According to r²SCAN+rVV10, the reaction [C8H17S]* + MoCl5 → Cl* + [C8H17S]MoCl4* at a full inhibitor layer of 1-octanethiol (bound by OctSH → C8H17S* + ½ H2; 6.1 per nm²), less one molecule per cell, on clean W(110) surface (lateral cell area: 1.48 nm²) has a q_B(reacting W, TS) from Bader charge analysis of 0.22 e, a q_B(reacting S, TS) from Bader charge analysis of -0.61 e, a q_B(reacting Mo, TS) from Bader charge analysis of 1.07 e and a q_B(reacting Cl, TS) from Bader charge analysis of -0.63 e.